Calculated properties

formula; symmetry; theory; electron Frohlich coupling; electron polaron binding [meV]; electron polaron mass [m_e]; hole Frohlich coupling; mean longitudinal polar phonon [meV]
Rb2ThSi3O9; P63/m; r²SCAN; 3.31; 162; 0.96; 10.6; 47